{"formula": "Lu-doped, O-deficient tetragonal ZrO2 (P42/nmc) with Lu on 6.25% of cation sites and compensating vacancies on 1.56% of O sites", "case": "clamped to the polar phase's (111) plane at 0% biaxial strain, in its own lowest orientation, one quasi-random Zr30Lu2O63 cell", "xc": "r2SCAN+rVV10", "average length of bonds to Lu [Å]": 2.283}